DFT results

With vdW-DF-cx, we obtain for Ir2Pd2SbAs (space group P4mm) (remark: doubtful: it includes the strain energy of another functional's geometry) a formation energy of -0.10 eV/atom.